First-principles data

trinickel aluminide [Pm3̄m], randomly located aluminum vacancy defects (V_Al), 2.9 per 100 lattice sites, i.e. 12% of the Al sublattice, ferromagnetic initialization | GGA-PBEsol | density 7.75 g/cm³ | volume change from the perfect crystal with as many sites (uncertain by 0.5 points or more) -1.4 %
solid La(C9H15O2)3(bipy) (C9H15O2 has SMILES CC(C)C(=O)C=C([O-])C(C)C), molecular crystal, space group P-1, 4 formula units per primitive cell, hypothetical packing copied from the Er analogue | rev-vdW-DF2 | density 1.313 g/cm³